Computed values

With r²SCAN, we obtain for KPdO2(NO3) in P3 a net moment of 0.00 μB per atom.

With r²SCAN, we obtain for TiNi₂Rh in P4/mmm an energy of formation of -0.56 eV per atom.